First-principles data

We ran r²SCAN on Pt3 Sc2 Ti1 (No. 71) and found that its formation energy per atom is -1.24 eV atom⁻¹.
When C4 Si3 Ti1 (No. 25) ((001) in-plane biaxial strain of +1%) is calculated with HSE06, the calculated minimum vertical band gap is 2.347 eV.